Simulation summary

Na$_2$Mg$_2$PBi (space group #99) | r2SCAN+D4 | electron effective mass: 0.17 electron masses